We ran optB88-vdW//rev-vdW-DF2 on the reaction Ir(EtCp)(cod)* → Ir(cyclo[C(CHCH3)CHCHCHCH])(cod)* + H* on Ir(111) precovered with 0.6 (EtCp) per nm² (1.61 nm² cell, cod: 1,5-cyclooctadiene) (remark: the same calculation in rev-vdW-DF2 missed its lab check on clean surfaces' barriers; any barrier to entering the layer is left out) and found that its energy of the transition state relative to the gas-phase reactant is -0.53 eV.
We ran r2SCAN on an O atom (neighbours Ga at 1.90 Å (which has 3 O), Ga at 1.91 Å (4 O), Ga at 1.93 Å (4 O); 2.35 Å from the defect) at an O vacancy (charge +1; the missing O was bonded to 1 In, 1 Ga and 1 Zn; nearest metals Ga at 1.7 Å, Zn at 1.9 Å, In at 2.3 Å, Ga at 2.8 Å and Ga at 3.3 Å) in low-density amorphous InGaZnO4 (5.53 g/cm³) (remark: not checked against measurements; a learned potential made the glass; this form is never the stable one in HSE06) and found that its isotropic ¹⁷O hyperfine coupling is -56.4 MHz, its principal ¹⁷O hyperfine value (smallest in size) is -44.0 MHz, its principal ¹⁷O hyperfine value (middle in size) is -44.3 MHz and its principal ¹⁷O hyperfine value (largest in size) is -81.0 MHz.
When ZnF adsorbed on the W(110) surface is calculated with optB88-vdW//rev-vdW-DF2 (remark: the same calculation in rev-vdW-DF2 missed its lab check; some starts fell apart, so it may be short-lived), the formation energy (against Zn(s), HF(g) and H2(g)) is -1.41 eV.
We ran r2SCAN + harmonic transition-state theory on an O vacancy near the interface between amorphous Al2O3 and bixbyite In2O3(001), Al2O3 on top (7.3 Å into the bixbyite In2O3 from interface 1, total charge +2, reaction: H in the O vacancy + H on a nearby anion → the vacancy + H2) (remark: one path at one site in one model; may include a change elsewhere in the stack; an end point may not be fully relaxed; only H's modes are counted; no tunnelling; not checked against measurements) and found that its kinetic isotope effect on the forward rate, hydrogen over deuterium (at 125 °C) is 2.5 and its kinetic isotope effect on the forward rate, hydrogen over deuterium (at 400 °C) is 1.9.
When tetrakis(ethylmethylamido)hafnium adsorbed on a full inhibitor layer of trimethoxy(propyl)silane (bound by Si(nPr)(OMe)3 + H* → SiC5H13O2* + CH4O; 2.8 per nm²), less one molecule per cell, on amorphous SiO2 film surface with an areal OH density of 4.1/nm² (1.45 nm² supercell) is calculated with transition-state theory on r2SCAN+rVV10 (remark: not checked against measurements; crowded by its periodic images; one patch of a glass that a learned potential made; the slab has a lower form; with estimated vibrations), the Arrhenius activation energy of molecular desorption (250 °C) is 1.09 eV, the log10 of the prefactor of molecular desorption in s⁻¹ (250 °C) is 20.4, the log10 of the rate constant of molecular desorption in s⁻¹ (150 °C) is 7.5, the log10 of the rate constant of molecular desorption in s⁻¹ (250 °C) is 10.0 and the log10 of the rate constant of molecular desorption in s⁻¹ (350 °C) is 11.6.
We ran HSE06 on r2SCAN+rVV10 geometries on layered hexagonal phase of AlN with a lutetium cation fraction of 8.33%, constrained to stay flat (Al44Lu4N48 SQS supercell, one configuration, coherent with wurtzite (0001) at +3% biaxial strain) (remark: this method missed its lab check) and found that its calculated band gap (counting any defect levels) is 4.19 eV.
When the point defect Ir_In in zinc-blende indium phosphide (total magnetic moment 2 μB for q = 0 and 3 μB for q = -1) is calculated with DD-r2SCAN (remark: the spin is unsure), the mass-weighted displacement ΔQ between the charge states (0/-1) is 2.32 amu^½ Å and the largest displacement of an atom between the charge states (0/-1) is 0.10 Å.
When a Cl atom (bonded to 3 F, and to O of the surface) of intact adsorbed ClF3 on am-HfO2 with a surface OH concentration of 6.7 per nm² (areal coverage of 0.84 per square nanometer) is calculated with PBEsol ΔSCF on r2SCAN+rVV10 geometries (remark: not checked against measurements; one small patch, and a learned potential made the glass; at best metastable, as a reacted form is lower; less sure, as electrons probably drifted into a level that the hole pulls down), the core-level Cl 2p3/2 binding-energy shift (relative to Cl bonded to 3 F in gaseous ClF3) is -4.73 eV.
When surface decomposition of CH2C(CH2)NH* to CH2C(CH2)N* + H* on the Si termination of NiSi2(111) is calculated with rev-vdW-DF2, the N-H distance in the transition state (breaking bond) is 1.66 Å, the magnitude of the transition state's imaginary frequency (rigid slab) is 1073 cm-1, the net Bader charge on the adsorbate in the transition state is -1.77 e and the zero-point correction to the forward barrier is -0.21 eV.
We ran r2SCAN+rVV10 on (001)-oriented polar orthorhombic Hf0.5Zr0.5O2 (space group Pca2_1) between short-circuited (110)-oriented molybdenum electrodes (8 cation planes thick, ordered alloy, bcc Mo strained to fit the film, abrupt single-domain model, polarization counted from cubic fluorite, with 1/2 O removed and 1/2 F added for each outermost cation at its top interface, polarized toward the top interface, at the interface that the polarization points toward) (remark: not checked against measurements) and found that its areal density of contacts from the film's O to the electrode's Mo is 5.0 per nm², its shortest length of contacts from the film's O to the electrode's Mo is 2.09 Å, its mean length of contacts from the film's O to the electrode's Mo is 2.18 Å, its areal density of contacts from the film's F to the electrode's Mo is 3.8 per nm², its shortest length of contacts from the film's F to the electrode's Mo is 2.23 Å and its mean length of contacts from the film's F to the electrode's Mo is 2.31 Å.
We ran harmonic transition-state theory on r2SCAN+rVV10//rev-vdW-DF2 on the reaction Ru(cymene)(chd)* → Ru(cymene)* + chd* on Ru(0001) precovered with 5.0 H per nm² (1.59 nm² cell, chd: 1,3-cyclohexadiene, cymene: p-cymene) (remark: the same calculation in rev-vdW-DF2 missed its lab check on clean surfaces' barriers; the search may have missed a lower arrangement of the layer; the path may rise further; only an estimate, as no saddle converged; may be too fast, as any rise to the separated fragments isn't counted) and found that its log10 of the forward rate constant in s⁻¹ (200 °C) is 0.9, its log10 of the forward rate constant in s⁻¹ (300 °C) is 3.0 and its log10 of the forward rate constant in s⁻¹ (400 °C) is 4.4.
We ran LAK + Boltzmann transport with a constant mean free path on fluorite-type zirconium dihydride (r2SCAN-relaxed structure) (remark: not checked against measurements; the lattice has imaginary phonons at 295 K in one or more functionals) and found that its transverse orbital magnetoresistance Δρ/ρ (averaged over three axes, with field times mean free path at 100 T nm) is 0.51 %, its transverse orbital magnetoresistance Δρ/ρ (averaged over three axes, with field times mean free path at 1000 T nm) is 28 %, its longitudinal orbital magnetoresistance Δρ/ρ (averaged over three axes, with field times mean free path at 100 T nm) is 0.36 % and its longitudinal orbital magnetoresistance Δρ/ρ (averaged over three axes, with field times mean free path at 1000 T nm) is 13 %.
When the reaction NH2NH* → NHNH* + H* on Cu(111) is calculated with rev-vdW-DF2, the N-H distance in the transition state (breaking bond) is 1.48 Å, the magnitude of the transition state's imaginary frequency (rigid slab) is 1106 cm-1, the net Bader charge on the adsorbate in the transition state is -0.46 e and the zero-point correction to the forward barrier is -0.25 eV.
When a free pair of neutral beryllium and platinum atoms (lowest potential curve found, separated-atom asymptote set to zero) is calculated with scalar-relativistic CCSD(T) (remark: not checked against measurements; lacks spin-orbit coupling, which matters here), the interaction energy (0.7 Å apart) is 165.1 eV, the interaction energy (0.8 Å apart) is 99.21 eV, the interaction energy (0.9 Å apart) is 60.17 eV, the interaction energy (1 Å apart) is 35.70 eV, the interaction energy (1.1 Å apart) is 20.48 eV and the interaction energy (1.2 Å apart) is 11.03 eV.
We ran PBE0-D3(BJ) on the gas-phase reaction W(NtBu)2(NMe2)2 → W(NtBu)2(NMe2) + NMe2 and found that its W-N distance to the leaving ligand in the reactant is 1.961 Å, its total Wiberg-Mayer bond order to the leaving ligand is 0.89, its relaxed force constant of the bond that breaks is 376 N/m, its Bader charge on the leaving ligand in the reactant is -0.48 e and its electronic dissociation energy to unrelaxed fragments is 373 kJ/mol.
We ran r2SCAN+rVV10 on single Mg atom on S-deficient freestanding monolayer 1T-SnS2, with a closest pair of S atoms removed from the top and bottom surfaces (at its final position after adsorption) and found that its Bader charge of Mg is 1.62 e, its Hirshfeld moment of Mg is 0.00 μB, its net spin moment is 0 μB, its shortest Mg-S distance is 2.35 Å and its shortest Mg-Sn distance is 2.72 Å.
When an O atom (bonded to 1 In and 3 Zn; 2.83 Å from the defect) at an O vacancy holding two H (charge 0; as two H on metals; the missing O was bonded to 1 In and 3 Zn; nearest metals Zn at 1.9 Å, Zn at 2.1 Å, Zn at 2.3 Å, In at 2.6 Å and Zn at 3.1 Å) in a-In–Ga–Zn–O with cation ratio In:Ga:Zn = 1:1:4 is calculated with r2SCAN (remark: such values missed their lab check; a learned potential made the glass), the quadrupole coupling C_Q of ¹⁷O is 3.10 MHz and the field-gradient asymmetry η is 0.52.
When germanium-site vanadium in zinc-blende Ge0.5Si0.5 (ordered configuration, -1 charge state, 2 unpaired spins, carrier scattering excluded, defect density 1e20 cm⁻³) is calculated with r2SCAN + T-matrix and Boltzmann transport (remark: this method missed its lab check on dopants that give free carriers; leaves out scattering by the defect's spin or reorientation; the real, disordered material conducts heat much less well), the lattice thermal conductivity at 300 K (with only the defect's mass change) is 113 W/(m K) and the lattice thermal conductivity at 300 K (with only the defect's force-constant change) is 53.8 W/(m K).
We ran ωB97X-D3(BJ) on gaseous BBr⁺ (doublet, cation of: boron monobromide) and found that its Hirshfeld charge on the B atom is 0.56 e, its Hirshfeld charge on the Br atom is 0.44 e, its Hirshfeld spin population on the B atom is 0.92 and its Hirshfeld spin population on the Br atom is 0.08.
When the O_i–O_i center in 4H-silicon carbide (4H polytype, charge +1, spin 1/2, about Cs symmetry, nucleus: O with 1 C at 1.42 Å and 1 Si at 1.58 Å, part of the defect, 2.27 Å from the atom with the most spin) is calculated with r2SCAN on HSE06 geometries (remark: this charge is never the stable one), the quadrupole coupling eQVzz/h of ¹⁷O is -8.39 MHz and the net spin on the atom (in its Voronoi cell) is 0.036 electrons.
We ran HSE06 on r2SCAN+rVV10 geometries on wurtzite-structure GaN with 8.33% of its cation sites occupied by Gd ((0001)-oriented film at -3% biaxial strain, single Ga44Gd4N48 special quasirandom structure, lowest unconstrained polarization-switching path found for 48 formula units) (remark: not checked against measurements) and found that its switching barrier is 97.8 meV per formula unit.
When an O atom (bonded to C, and to Si of the surface) of intact adsorbed acetone on clean NiSi(010) slab (Miller indices referred to the Pnma cell with b shortest) (areal coverage of 0.89 per square nanometer) is calculated with r2SCAN ΔSCF on r2SCAN+rVV10 geometries (remark: its lab check passed, but had no case like this; the thin slab distorts; the surface is metastable, as it has a lower form), the core-level O 1s binding energy (from the Fermi level, calibrated to one measured line) is 530.91 eV.
When monoclinic P21/c ZrO2 with 18.8% cation-site Nd doping and 4.69% of O sites vacant for charge compensation (stress-free, Zr26Nd6O61 SQS supercell, one configuration) is calculated with LDA (remark: not checked against measurements), the mean optical permittivity is 5.09.
We ran ωB97X-D3(BJ) on gaseous ICN (name: cyanogen iodide) and found that its C-I distance is 1.988 Å, its C-N distance is 1.150 Å and its I-C-N angle is 180 degrees.
When an isolated pair of neutral O and V atoms (lowest electronic state found, classical scattering by the repulsive part of the potential, by centre-of-mass energy) is calculated with scalar-relativistic CCSD(T) (remark: not checked against measurements), the momentum-transfer cross section (at 100 eV) is 1.96 Å², the momentum-transfer cross section (at 300 eV) is 1.18 Å², the momentum-transfer cross section (at 1000 eV) is 0.576 Å² and the momentum-transfer cross section (at 3000 eV) is 0.238 Å².
We ran r2SCAN-D4//ωB97X-D3(BJ) on the gas-phase dissociative electron attachment e⁻ + SiMe3I → SiMe3⁻ + I (remark: not checked against measurements) and found that its thermochemical threshold energy at 0 K is 2.73 eV.
We ran scalar-relativistic r2SCAN on a free pair of neutral cobalt and krypton atoms (most stable electronic state found) and found that its highest occupied orbital energy (0.6 Å apart) is -2.45 eV, its highest occupied orbital energy (0.7 Å apart) is -2.32 eV, its highest occupied orbital energy (0.8 Å apart) is -3.97 eV, its highest occupied orbital energy (0.9 Å apart) is -5.03 eV, its highest occupied orbital energy (1 Å apart) is -5.74 eV and its highest occupied orbital energy (1.1 Å apart) is -5.28 eV.
We ran optB88-vdW//rev-vdW-DF2 on the reaction Rh(acac)3* → Rh(acac)2* + acac* on Rh(111) precovered with 3.8 NH per nm² (1.57 nm² cell, acac: acetylacetonate) (remark: the same calculation in rev-vdW-DF2 missed its lab check on clean surfaces' barriers; only an estimate, as no saddle converged; the clean surface's value is doubtful) and found that its energy of the transition state less that on the clean surface, both relative to the gas is 1.44 eV.
We ran RPBE ΔSCF on r2SCAN+rVV10 geometries on a C atom (bonded to 3 H and C; one of 6 alike) of gaseous bis(tert-butylimido)bis(dimethylamido)tungsten (W(NtBu)2(NMe2)2) (isolated, in vacuum) (remark: its lab check passed, but lacked some of these elements) and found that its core-level C 1s binding energy (from the vacuum level, calibrated to one measured line) is 289.81 eV and its core-level C 1s binding-energy shift (relative to C bonded to 4 H in gaseous CH4) is -1.03 eV.
When the gas-phase dissociative electron attachment e⁻ + AlH(SMe) → AlH + SMe⁻ is calculated with B2GP-PLYP-D3(BJ)//ωB97X-D3(BJ) (remark: not checked against measurements), the thermochemical threshold energy at 0 K is 0.69 eV.
When the dissociation of Mo(CO)2(PF3)⁺ into Mo(CO)(PF3) and CO⁺ in the gas phase is calculated with ωB97M-V//ωB97X-D3(BJ) (remark: not checked against measurements; a ground state's spin is unsure), the dissociation energy at 0 K is 8.89 eV.
When wurtzite-structure GaN with 33.3% of its cation sites occupied by Y ((0001)-oriented film at -3% biaxial strain, single Ga32Y16N48 special quasirandom structure, lowest unconstrained polarization-switching path found for 48 formula units) is calculated with HSE06 on r2SCAN+rVV10 geometries (remark: not checked against measurements), the switching barrier is 37.1 meV per formula unit.